crystal	space group	case	functional	remark	result
the reaction cyclo[CH(O)CHCHCHCHCH]* → cyclo[CCHCH(O)CHCHCH]* + H* on Ru(0001)	-	-	rev-vdW-DF2	this method missed its lab check	activation barrier relative to the adsorbed reactant 0.85 eV
transition state of the gas-phase reaction Si(CH3)3(N(CH3)2) + Si(OH)(OSiH3)3 → Si(CH3)3(OSi(OSiH3)3) + HN(CH3)2	-	singlet path; second reactant: a molecular model of a lone silanol; surface modeled: silica	ωB97X-D3(BJ)	-	Si-N distance (breaking bond) 1.90 Å; Mayer bond order of the breaking Si–N bond 0.75; H-O distance (breaking bond) 1.70 Å; Mayer bond order of the breaking H–O bond 0.11; interatomic distance R(Si-O) of the incipient bond 2.33 Å; forming-bond Si-O Mayer BO 0.28
gaseous WF6(NHMe2)	-	name: (dimethylamine)hexafluorotungsten	binary-encounter-Bethe (BEB) theory on Hartree-Fock orbitals with an ωB97M-V threshold	not checked against measurements; Hartree-Fock's electronic state may differ from DFT's	total cross section for ionization by electron impact at 100 eV 15.6 Å²; total cross section for ionization by electron impact at 200 eV 14.1 Å²; total cross section for ionization by electron impact at 500 eV 9.22 Å²; total cross section for ionization by electron impact at 1000 eV 5.84 Å²
the 180° domain wall on (31-40) in wurtzite MgTe	-	an IDB* with a kink every 3½ cells, whose step moves those kinks, at +3% biaxial strain across the polar axis	r2SCAN+rVV10	not checked against measurements	domain wall energy 60.4 mJ/m²; Ea for one-step motion of the whole domain wall, per unit area 31.7 mJ/m²; critical field for barrierless motion of the entire domain wall at 0 K 16 MV/cm; polarization change from one side of the DW to the other 80.0 μC/cm²
OH-terminated amorphous Al2O3 (7.2 OH nm⁻²)	-	surface Al atom (bonded to 5 O, and to O of the adsorbate; 2.1 Å below the adsorbate-free surface's top heavy atom) beside intact adsorbed CoCp(CO)2, surface concentration Γ = 0.90 nm⁻²	r2SCAN on r2SCAN+rVV10 geometries	one small patch, and a learned potential made the glass; the surface is metastable, as it has a lower form	net Bader charge of the aluminum atom in the ground state 2.52 e; Al Bader charge (core-hole state, incl. hole charge) 2.96 e
cyclo[CH2CH2CH2CH2CH2] adsorbed on Rh(211)	-	-	detailed balance with unit sticking on optB88-vdW//rev-vdW-DF2	the same calculation in rev-vdW-DF2 missed its lab check on binding energies	common logarithm of the desorption rate coefficient k_des in s⁻¹ at 200 °C 8.0; common logarithm of the desorption rate coefficient k_des in s⁻¹ at 300 °C 9.4; common logarithm of the desorption rate coefficient k_des in s⁻¹ at 400 °C 10.4
Si(001)/SiO2/Hf0.5Zr0.5O2 stack	-	Zr atom (bonded to 6 O at 2.01 to 2.48 Å; 4.8 Å into the amorphous Hf0.5Zr0.5O2 from the SiO2/Hf0.5Zr0.5O2 interface nearest the channel's upper face) in a stack	HSE06 ΔSCF	atoms' shifts narrowly missed their lab check; one small model of the interface; a final state kept from drawing electrons into an empty level	EB − ⟨EB⟩ for Zr 3d (average taken inside the amorphous Hf0.5Zr0.5O2) 0.20 eV
gas-phase dissociation GeH2(OMe)2 → GeH2(OMe) + OCH3	-	-	CCSD(T)//ωB97X-D3(BJ)	not checked against measurements	0 K bond dissociation energy 4.01 eV
amorphous InGaZnO4 with 6.9 OH per nm²	-	Si atom (in H3OSi; bonded to 2 H and O, and to O of the surface) of the adsorbed product of the step O-SiH3* + H2O → O-SiH2(OH)* + H2 (earlier: SiH3(NiPr2) binds at O-H and loses NiPr2 as HNiPr2), coverage 0.86 per nm²	r2SCAN on r2SCAN+rVV10 geometries	one small patch, and a learned potential made the glass; the surface is metastable, as it has a lower form; the product may have lower forms	net Bader charge of the silicon atom in the ground state 2.95 e; Si Bader charge (core-hole state, incl. hole charge) 2.60 e; adsorbate's uptake of Bader electrons in response to core ionisation (overstates the charge transfer) 0.33
alpha-gallium nitride	-	vacancy–Sn complex (VGa–SnGa), charge -1, spin 1/2, about C1 symmetry, nucleus: N with 3 Ga at 1.92 to 1.93 Å, with the most spin	r2SCAN on HSE06 geometries	-	¹⁴N NQCC 3.68 MHz; integrated spin magnetization in the atom's Voronoi volume 0.801 electrons
clean (110) surface of molybdenum	-	reaction Ru(chd)(CO)3 → Ru(CO)3* + chd* (Ru(chd)(CO)3 = tricarbonyl(1,3-cyclohexadiene)ruthenium), surface cell area 1.12 nm², p = 10 Pa	transition-state theory on r2SCAN+rVV10	this method missed its lab check on sticking probabilities; from a constrained structure, not a true saddle; with estimated vibrations	Arrhenius activation energy of the reaction from the adsorbed state at 250 °C 0.94 eV; log10(ν / s⁻¹) of the reaction out of the adsorbed state at 250 °C 13.1; log10[k(250 °C)/s⁻¹] for the adsorbed precursor state reacting 4.0; base-10 logarithm of the reverse rate coefficient in s⁻¹ at 250 °C -1.9; log10 of the reactive sticking coefficient at 250 °C 0.0
ZrO2 with the monoclinic P21/c structure, Co acceptors on 3.12% of the cation sublattice, O-site vacancies (1.56%) providing charge compensation	-	fully relaxed, single Zr31CoO63 SQS	DFT-PBEsol	not checked against measurements	energy difference from the polar Pca2_1 phase, E − E(Pca2_1) -53.6 meV per formula unit
H_i near the a-HfO2/a-InGa3Zn2O8 interface	-	host a-InGa3Zn2O8, depth from interface 1: 4.9 Å, bonded neighbors: 1 O at q = +1, 1 Ga and 1 Zn at q = -1, Fermi level: VBM of a-InGa3Zn2O8, reservoir: H2 molecules	DFT-r2SCAN	one site in one model; a charge may be bound only by the small cell; not checked against measurements	formation energy (q = 0) 2.25 eV
monoclinic ZrO2	P21/c	H on O's site, on the 4e site with 3 Zr + 1 O neighbours at a mean 2.21 Å	DD-RSH-CAM	this method missed its lab check	trap level Et − Ev (+1/0) 5.60 eV; trap depth Ec − Et (+1/0) 0.69 eV; trap level Et − Ev (0/-1) 5.84 eV; trap depth Ec − Et (0/-1) 0.44 eV
WCl6 on amorphous HfO2 with 6.7 OH/nm²	-	0.84 intact molecules per nm²	r2SCAN+rVV10	not checked against measurements; one small patch, and a learned potential made the glass; at best metastable, as a reacted form is lower in r2SCAN+rVV10; a bond of the surface opens	adsorbate binding energy Eb (more negative = stronger binding) -1.36 eV
dissociative electron ionisation of an isolated TeS2 molecule giving neutral TeS, S⁺ and 2 outgoing electrons	-	-	PBE0-D3(BJ)//ωB97X-D3(BJ)	not checked against measurements	thermodynamic threshold energy at 0 K 12.96 eV
CH3CHOH* → CH3CHO* + H* on W(110)	-	-	r2SCAN+rVV10//rev-vdW-DF2	not checked against measurements	reaction energy E_rxn, non-interacting separate adsorbates -1.49 eV
splitting of adsorbed CN into C and N adatoms on Co/Si-terminated CoSi(100)	-	-	rev-vdW-DF2	not checked against measurements; the surface itself rearranges	reaction energy E_rxn, non-interacting separate adsorbates 1.06 eV
Y_Al substitutional defect at the 180° DW on (10-10) in wz-AlN	-	zigzag inversion domain boundary IDB*, +2% biaxial strain in the basal plane, charge state 0, one defect per 93 Å² of wall area	r2SCAN on r2SCAN+rVV10 geometries	not checked against measurements	Eb to the domain wall (positive if attractive) 0.141 eV; magnitude of the defect energy difference between the two domains 0.000 eV
gas-phase reaction As(OtBu)3 → As(OtBu)2 + OtBu	-	-	ωB97M-V//PBE0-D3(BJ)	not checked against measurements	bond dissociation enthalpy (BDE) at 298 K 323.2 kJ mol⁻¹; reaction Gibbs free energy at 298 K and 1 bar 261 kJ mol⁻¹; reaction Gibbs free energy at 500 K and 1 bar 217 kJ mol⁻¹; reaction Gibbs free energy at 700 K and 1 bar 174 kJ mol⁻¹
gaseous Mo(MeCp)(CO)2(NO)⁺	-	doublet, cation of: dicarbonyl(methylcyclopentadienyl)(nitrosyl)molybdenum	ωB97X-D3(BJ)	-	Hirshfeld partial charge on molybdenum 0.48 e; Hirshfeld charge q(MeCp) 0.28 e; net Hirshfeld charge of each carbonyl (CO) ligand 0.13 e; Hirshfeld charge on the nitrosyl ligand -0.03 e; Hirshfeld atomic spin population of molybdenum 0.86; sum of Hirshfeld atomic spin populations over the methylcyclopentadienyl (MeCp) ligand 0.09
ScN (scandium nitride)	Fm-3m	γ-line for a rigid shift of 1/2[1-10] on the (111) plane	HSE06 on r2SCAN geometries	not checked against measurements	unstable stacking-fault energy, relaxed only along the normal 2854 mJ/m²
bare RuAl(110)	-	C atom (bonded to 3 H and O; C-O 1.40 Å) of intact adsorbed Ti(OMe)4, coverage 1.00 per nm²	RPBE ΔSCF on r2SCAN+rVV10 geometries	not checked against measurements	core-level C 1s binding-energy shift (relative to C bonded to 3 H and O in gaseous Ti(OMe)4, after adding the adsorbate-free surface's work function) -1.46 eV
amorphous SiO2 surface with an OH density of 4.1 nm⁻²	-	reaction O-[C4H12NSi]* + Ru(EtCp)2 → O-Ru(EtCp)* + [C4H12NSi]EtCp (Ru(EtCp)2 = bis(ethylcyclopentadienyl)ruthenium) at a full inhibitor layer of bis(dimethylamino)dimethylsilane (bound by SiMe2(NMe2)2 + H* → SiC4H12N* + C2H7N; 2.1 per nm²), less one molecule per cell,, surface cell area 1.45 nm², p = 10 Pa	transition-state theory on ωB97M-V//r2SCAN+rVV10	not checked against measurements; a higher saddle may lie on the way; an unconfirmed saddle; one patch of a glass that a learned potential made; the reference layer relaxed to a lower form; the slab has a lower form; with estimated vibrations	log10[k(250 °C)/s⁻¹] for the adsorbed precursor state reacting -29.2
(110)-oriented CsCl-type RhAl with a thin coating of melt-quenched tantalum	-	26×10¹⁴ atoms/cm² in the layer, 2-sample average, 100 Å² lateral cell	DFT-r2SCAN	not checked against measurements; a learned potential made the layer; so thin a layer can crystallize, which makes the result depend on the cell; the samples are probably one ordered structure; a wider cell would probably scatter more	share of surface-reflected electrons that conserve k∥ 0.70; interband reflection probability of electrons 0.18
gaseous Ti(nBu)Cl3	-	-	PBE0-D3(BJ)	-	μ 2.34 D; orbital energy of the HOMO -8.13 eV; calculated H-L gap 5.21 eV; zero-point vibrational energy 328.2 kJ mol⁻¹; standard-state entropy at 298 K 465 J/(mol K); harmonic wavenumber of the strongest infrared band 504 cm-1
amorphous Al3O3N	-	one Ar atom, at one cell's bottleneck, in a ring of 7 Al, 2 N and 5 O atoms, centred 0.81 Å from the nearest atom of the undisturbed glass, closest contact Ar to Al 2.39 Å	PBE0-D3(BJ) on r2SCAN+rVV10 geometries	not checked against measurements; a learned potential made the glass; bonds of the glass change; a lower path may be missing	energy barrier for permeation from the gas phase to the highest saddle point on the most favourable path through the glass 5.55 eV; energy barrier for diffusion along the easiest path through the glass (highest point minus lowest-energy site) 4.58 eV
Al(N(CH3)2)2(Me-amd) on Al/Co-terminated CoAl(110)	-	Me-amd: N,N'-dimethylacetamidinate	optB88-vdW//rev-vdW-DF2	the same calculation in rev-vdW-DF2 missed its lab check	adsorption energy ΔE_ads (exothermic negative) -2.26 eV; ΔE_form (ref. Al(s), CH4(g), NH3(g), H2(g)) 4.05 eV
TaC (tantalum carbide)	Fm-3m	Pt interstitial (Pt_{i})	PBEsol on r2SCAN geometries	not checked against measurements; it pushes an atom of C off its site	impurity formation energy of Pt with μ_Pt = E_bulk(Pt) 8.71 eV
the gas-phase reaction BiH2(iPr) → BiH3 + propene	-	-	CCSD(T)//ωB97M-V	not checked against measurements	one-step enthalpy of the transition state relative to the reactants at 298 K 208.9 kJ mol⁻¹
V_O near the a-Al2O3/a-InGaZnO4 interface	-	6.4 Å into the amorphous InGaZnO4 from interface 1, total charge +2, reaction: H in the O vacancy + H on a nearby anion → the vacancy + H2	HISS	one path at one site in one model; may include a change elsewhere in the stack; not checked against measurements	forward reaction barrier 0.63 eV; reverse activation energy 0.46 eV; EFS − EIS 0.16 eV
Si(110), with one H on each top Si atom	-	reaction Si-H* + SiHCl3 → Si-Cl* + SiH2Cl2, 1.25 nm² cell	r2SCAN+rVV10	-	Si-Cl distance of the bond formed in the reaction, in the product geometry 2.09 Å